Calculated properties

Crystal  Space group  Functional  Theoretical energy gap [eV]  lab value
Na2TlSb  Fm-3m  HSE06  0.78  -
BaSbF5  Pbcm  r2SCAN  5.28  -
Ba2FeTaO6  R-3m  HSE06  3.99  -
bismuth selenobromide  Pmn21  G0W0 with spin-orbit coupling  1.61  BiSeBr (Pnma): optical gap 1.5 eV (light polarised E parallel to c)
CsHBr2  Immm  HSE06  5.62  -
Y2CBr2  P-3m1  optB86b-vdW  0.80  -
HgCd  P6/mmm  r2SCAN+rVV10  0.00  -
Tl3InCl4  Im-3m  G0W0 with spin-orbit coupling  2.31  -